Crystal  Symmetry  System  Functional  Remark  Result
Cd3Mn2SeTe4  I-4m2  -  PBEsol+U  not the ground state  hole effective mass (harmonic mean over directions) 0.156 m0; largest local magnetic moment (spin contribution) 4.594 Bohr magnetons
ScZrSnC  P-3m1  -  DFT-r2SCAN  -  atomic volume 18 A^3/atom
MnPd2Cu  Fm-3m, No. 225  -  DFT-PBEsol  -  total magnetic moment per atom 1.1 μB per atom
Ti2VMoN2  Imm2, No. 44  -3% uniaxial strain along [001]  DFT (LDA)  -  density of states N(E) averaged over approximately E_F ± 0.2 eV 0.752 states/eV per atom